Calculated properties

The reaction [C5H4N]* + MoCl5 → Cl* + [C5H4N]MoCl4* at a full inhibitor layer of pyridine (bound by pyridine → C5H4N* + ½ H2; 4.2 per nm²) on clean Pt(111) (in-plane cell area 1.67 nm², pressure of the gas 10 Pa) was studied in transition-state theory on rev-vdW-DF2//r2SCAN+rVV10 (remark: not checked against measurements; each molecule is taken to wait as the bound ion; from a constrained structure, not a true saddle; the adsorbed precursor is ionized, so this holds only at about one per cell; with estimated vibrations), where its decadic logarithm of the rate coefficient in s⁻¹ for reaction out of the adsorbed state at 400 °C equals -0.7.

Within transition-state theory on HSE06-D3(BJ)//r2SCAN+rVV10, the reaction O-H* + SiH2I2 → O-SiHI2* + H2 at a full inhibitor layer of (dimethylamino)trimethylsilane (bound by SiMe3(NMe2) + H* → SiC3H9* + C2H7N; 2.8 per nm²) on amorphous SiO2 with 4.1 OH/nm² (in-plane cell area 1.45 nm², pressure of the gas 10 Pa) (remark: not checked against measurements; one patch of a glass that a learned potential made; the slab has a lower form; with estimated vibrations) is found to have a decadic logarithm of the rate coefficient in s⁻¹ for reaction out of the adsorbed state at 400 °C of -4.6.

Within transition-state theory on ωB97M-V//r2SCAN+rVV10, the reaction N-H* + Hf(NMe2)4 → N-Hf(NMe2)3* + HNMe2 (Hf(NMe2)4 = tetrakis(dimethylamido)hafnium) at a full inhibitor layer of 1,2-ethanedithiol (bound by ethanedithiol + NH2* → C2H5S2* + NH3; 3.4 per nm²) on a-Si3N4 slab terminated by NH2 (4.3 nm⁻²) and NH (4.3 nm⁻²) (in-plane cell area 1.16 nm², pressure of the gas 10 Pa) (remark: not checked against measurements; an unconfirmed saddle; its edge-sharing tetrahedra may be unusually reactive; one patch of a glass that a learned potential made; the reference layer relaxed to a lower form; the slab has a lower form; with estimated vibrations) is found to have a decadic logarithm of the rate coefficient in s⁻¹ for reaction out of the adsorbed state at 250 °C of -10.2.

The reaction O-H* + Ru(EtCp)2 → O-Ru(EtCp)* + EtCpH (Ru(EtCp)2 = bis(ethylcyclopentadienyl)ruthenium) at a full inhibitor layer of butylphosphonic acid (bound by BuPO3H2 → PC4H10O3* + H*; 2.8 per nm²) on wurtzite CoO(0001) with 5.7 bridging OH per nm² (a model of native cobalt oxide) (in-plane cell area 1.40 nm², pressure of the gas 10 Pa) was studied in transition-state theory on optB88-vdW//r2SCAN+rVV10 (remark: not checked against measurements; an unconfirmed saddle; this method nearly closes the oxide's gap; with estimated vibrations), where its decadic logarithm of the rate coefficient in s⁻¹ for reaction out of the adsorbed state at 250 °C equals -25.0.

The reaction O-H* + HfCpCl3 → O-HfCl3* + CpH (HfCpCl3 = trichloro(cyclopentadienyl)hafnium) at a full inhibitor layer of aniline (bound by aniline + OH* → C6H6N* + H2O; 4.2 per nm²) on amorphous HfO2 with 6.7 OH per nm² (1.19 nm² cell, gas at 10 Pa) was studied in transition-state theory on ωB97M-V//r2SCAN+rVV10 (remark: not checked against measurements; a surface atom is drawn up, over an unknown barrier; from a constrained structure, not a true saddle; one patch of a glass that a learned potential made; the inhibitors move aside, over an unknown barrier; with estimated vibrations), where its decadic logarithm of the rate coefficient in s⁻¹ for reaction out of the adsorbed state at 250 °C equals -26.2.

The reaction Hf(NMe2)4 → Hf(NMe2)3* + NMe2* (Hf(NMe2)4 = tetrakis(dimethylamido)hafnium) at a full inhibitor layer of aniline (bound by aniline → C6H6N* + ½ H2; 3.7 per nm²) on bare Cu(110) (1.08 nm² cell, gas at 10 Pa) was studied in transition-state theory on optB88-vdW//r2SCAN+rVV10 (remark: not checked against measurements; an unconfirmed saddle; with estimated vibrations), where its decadic logarithm of the rate coefficient in s⁻¹ for reaction out of the adsorbed state at 250 °C equals -15.0.

The reaction O-H* + Ru(tmm)(CO)3 → O-Ru(CO)3(tmm·H)* (Ru(tmm)(CO)3 = tricarbonyl(trimethylenemethane)ruthenium) at a full inhibitor layer of 3-hexyne (bound by hexyne + H* → C6H11*; 3.1 per nm²), less one molecule per cell, on TiN(111) with a full monolayer of O at the next-layer N lattice sites and 1/3 ML H bonded to O (in-plane cell area 1.62 nm², pressure of the gas 10 Pa) was studied in transition-state theory on rev-vdW-DF2//r2SCAN+rVV10 (remark: not checked against measurements; from a constrained structure, not a true saddle; with estimated vibrations), where its decadic logarithm of the rate coefficient in s⁻¹ for reaction out of the adsorbed state at 250 °C equals -18.2.

Within transition-state theory on rev-vdW-DF2//r2SCAN+rVV10, the reaction [C3H4F3S]* + Ru(tmm)(CO)3 → [C3H4F3S]Ru(tmm)(CO)2* + CO (Ru(tmm)(CO)3 = tricarbonyl(trimethylenemethane)ruthenium) at a full inhibitor layer of CF3C2H4SH (bound by CF3C2H4SH → C3H4SF3* + ½ H2; 5.7 per nm²) on clean Ru(0001) (in-plane cell area 1.57 nm², pressure of the gas 10 Pa) (remark: not checked against measurements; from a constrained structure, not a true saddle; its electronic state is in doubt; with estimated vibrations) is found to have a decadic logarithm of the rate coefficient in s⁻¹ for reaction out of the adsorbed state at 250 °C of -83.8.

The reaction Hf(NMe2)4 → C8H23HfN4* + H* (by C-H scission; Hf(NMe2)4 = tetrakis(dimethylamido)hafnium) at a full inhibitor layer of 1-octanethiol (bound by OctSH → C8H17S* + ½ H2; 6.1 per nm²) on clean W(110) (in-plane cell area 1.48 nm², pressure of the gas 10 Pa) was studied in transition-state theory on optB88-vdW//r2SCAN+rVV10 (remark: not checked against measurements; from a constrained structure, not a true saddle; with estimated vibrations), where its decadic logarithm of the rate coefficient in s⁻¹ for reaction out of the adsorbed state at 250 °C equals -111.2.

Within transition-state theory on optB88-vdW//r2SCAN+rVV10, the reaction [C4H9O3P]H* + MoO2Cl2 → [C4H9O3P]MoO2Cl* + HCl at a full inhibitor layer of butylphosphonic acid (bound by BuPO3H2 + OH* → PC4H10O3* + H2O; 1.4 per nm²) on amorphous WO3 slab with a surface OH density of 4.1 per nm², modeling the native oxide on tungsten (in-plane cell area 1.46 nm², pressure of the gas 10 Pa) (remark: not checked against measurements; one patch of a glass that a learned potential made; with estimated vibrations) is found to have a decadic logarithm of the rate coefficient in s⁻¹ for reaction out of the adsorbed state at 400 °C of 9.3.

The reaction [C5H4N]* + MoO2Cl2 → Cl* + [C5H4N]MoO2Cl* at a full inhibitor layer of pyridine (bound by pyridine → C5H4N* + ½ H2; 4.6 per nm²) on clean Mo(110) (in-plane cell area 1.54 nm², pressure of the gas 10 Pa) was studied in transition-state theory on optB88-vdW//r2SCAN+rVV10 (remark: not checked against measurements; from a constrained structure, not a true saddle; the adsorbed precursor is ionized, so this holds only at about one per cell; with estimated vibrations), where its decadic logarithm of the rate coefficient in s⁻¹ for reaction out of the adsorbed state at 400 °C equals -0.9.

The reaction Si2H6 → SiH2(SiH3)* + H* (with one of the surface's OH pulled off it and onto the Si, so that the unit has no bond to the surface) on amorphous Al2O3 with 7.2 OH per nm² (1.11 nm² cell, gas at 10 Pa) was studied in transition-state theory on optB88-vdW//r2SCAN+rVV10 (remark: r2SCAN+rVV10 missed its lab check on sticking probabilities; a lower path may exist; includes a surface proton's move; one patch of a glass that a learned potential made; the saddle may be that of another motion; the slab has a lower form; with estimated vibrations), where its decadic logarithm of the rate coefficient in s⁻¹ for reaction out of the adsorbed state at 250 °C equals -1.9.

The reaction [C5H4N]* + MoCl5 → Cl* + [C5H4N]MoCl4* at a full inhibitor layer of pyridine (bound by pyridine → C5H4N* + ½ H2; 5.2 per nm²) on bare cubic TaN(100), distorted (1.54 nm² cell, gas at 10 Pa) was studied in transition-state theory on rev-vdW-DF2//r2SCAN+rVV10 (remark: not checked against measurements; a structure isn't fully relaxed; each molecule is taken to wait as the bound ion; from a constrained structure, not a true saddle; the adsorbed precursor is ionized, so this holds only at about one per cell; the ideal slab's distortion is peculiar to this cell; the reference layer relaxed to a lower form; with estimated vibrations), where its decadic logarithm of the rate coefficient in s⁻¹ for reaction out of the adsorbed state at 400 °C equals -29.8.

The reaction HfCl4 → HfCl3* + Cl* at a full inhibitor layer of butanethiol (bound by BuSH → C4H9S* + ½ H2; 7.0 per nm²), less one molecule per cell, on clean Rh(111) (in-plane cell area 0.99 nm², pressure of the gas 10 Pa) was studied in transition-state theory on optB88-vdW//r2SCAN+rVV10 (remark: not checked against measurements; from a constrained structure, not a true saddle; its electronic state is in doubt; r2SCAN+rVV10's magnetism here may be an artefact; the inhibitors move aside, over an unknown barrier; the reference layer relaxed to a lower form; the top may be a constrained point on the way into the layer; with estimated vibrations), where its decadic logarithm of the rate coefficient in s⁻¹ for reaction out of the adsorbed state at 250 °C equals -20.9.

The reaction O-[C3H9Si]* + Hf(NMe2)4 → O-Hf(NMe2)3* + [C3H9Si]NMe2 (Hf(NMe2)4 = tetrakis(dimethylamido)hafnium) at a full inhibitor layer of (dimethylamino)trimethylsilane (bound by SiMe3(NMe2) + H* → SiC3H9* + C2H7N; 2.5 per nm²), less one molecule per cell, on amorphous Si2N2O substrate exposing 1.7 NH2, 3.4 OH and 3.4 NH sites per square nanometer (in-plane cell area 1.18 nm², pressure of the gas 10 Pa) was studied in transition-state theory on ωB97M-V//r2SCAN+rVV10 (remark: not checked against measurements; from a constrained structure, not a true saddle; its edge-sharing tetrahedra may be unusually reactive; one patch of a glass that a learned potential made; the slab has a lower form; with estimated vibrations), where its decadic logarithm of the rate coefficient in s⁻¹ for reaction out of the adsorbed state at 250 °C equals -14.4.

Within transition-state theory on optB88-vdW//r2SCAN+rVV10, the reaction Si-H* + MoF6 → Si-MoF5* + HF on dimerized (100) face of Si0.5Ge0.5 (2×1 reconstruction, every dimer atom singly H-terminated) (in-plane cell area 1.22 nm², pressure of the gas 10 Pa) (remark: r2SCAN+rVV10 missed its lab check on sticking probabilities; a higher saddle may lie on the way; a structure isn't fully relaxed; an electron probably moves on adsorption; one random arrangement of the alloy; with estimated vibrations) is found to have a decadic logarithm of the rate coefficient in s⁻¹ for reaction out of the adsorbed state at 250 °C of -0.1.

The reaction O-H* + Ru(tmm)(CO)3 → O-Ru(CO)3(tmm·H)* (Ru(tmm)(CO)3 = tricarbonyl(trimethylenemethane)ruthenium) at a full inhibitor layer of acetylacetone (enol) (bound by Hacac + OH* → C5H7O2* + H2O; 2.5 per nm²), less one molecule per cell, on native-oxide model for ruthenium consisting of a disordered RuO2 layer on Ru(0001) with 3.8 OH per square nanometre (in-plane cell area 1.57 nm², pressure of the gas 10 Pa) was studied in transition-state theory on optB88-vdW//r2SCAN+rVV10 (remark: not checked against measurements; from a constrained structure, not a true saddle; its electronic state is in doubt; one patch of a glass that a learned potential made; the true top may be higher; with estimated vibrations), where its decadic logarithm of the rate coefficient in s⁻¹ for reaction out of the adsorbed state at 250 °C equals 1.8, its decadic logarithm of the reverse reaction rate constant, k in s⁻¹, at 250 °C equals 4.6 and its lg(rf / s⁻¹) per site, reverse reaction excluded, T = 250 °C equals -2.5.

Within transition-state theory on rev-vdW-DF2//r2SCAN+rVV10, the reaction [C5H14NSi]* + CoCp(CO)2 → C5H5* + [C5H14NSi]Co(CO)2* (CoCp(CO)2 = dicarbonyl(cyclopentadienyl)cobalt) at a full inhibitor layer of (dimethylamino)trimethylsilane (bound by SiMe3(NMe2) → SiC5H14N* + ½ H2; 2.0 per nm²), less one molecule per cell, on clean Co(0001) (in-plane cell area 1.47 nm², pressure of the gas 10 Pa) (remark: not checked against measurements; from a constrained structure, not a true saddle; with estimated vibrations) is found to have a decadic logarithm of the rate coefficient in s⁻¹ for reaction out of the adsorbed state at 250 °C of -12.1.

Within transition-state theory on rev-vdW-DF2//r2SCAN+rVV10, the reaction HfCl4 → HfCl3* + Cl* at a full inhibitor layer of butanethiol (bound by BuSH + OH* → C4H9S* + H2O; 5.2 per nm²) on amorphous InGaZnO4 with 6.9 OH per nm² (1.16 nm² cell, gas at 10 Pa) (remark: not checked against measurements; a surface atom is drawn up, over an unknown barrier; from a constrained structure, not a true saddle; one patch of a glass that a learned potential made; the slab has a lower form; the top may be a constrained point on the way into the layer; with estimated vibrations) is found to have a decadic logarithm of the rate coefficient in s⁻¹ for reaction out of the adsorbed state at 250 °C of 3.7.

Within transition-state theory on optB88-vdW//r2SCAN+rVV10, the reaction O-[C4H12NSi]* + Hf(NMe2)4 → O-Hf(NMe2)3* + [C4H12NSi]NMe2 (Hf(NMe2)4 = tetrakis(dimethylamido)hafnium) at a full inhibitor layer of bis(dimethylamino)dimethylsilane (bound by SiMe2(NMe2)2 + H* → SiC4H12N* + C2H7N; 2.0 per nm²), less one molecule per cell, on a-MoO3 with 4.1 OH/nm² (Mo native oxide model) (in-plane cell area 1.46 nm², pressure of the gas 10 Pa) (remark: not checked against measurements; a structure isn't fully relaxed; from a constrained structure, not a true saddle; its electronic state is in doubt; may be too low, as electrons probably enter the slab's coarsely sampled conduction band; one patch of a glass that a learned potential made; with estimated vibrations) is found to have a decadic logarithm of the rate coefficient in s⁻¹ for reaction out of the adsorbed state at 250 °C of -5.8.